{"compound": "Mn-Be compound MnBe₂", "space_group": "No. 194", "method": "r²SCAN", "magnetization M [μ_B/atom]": 0.0}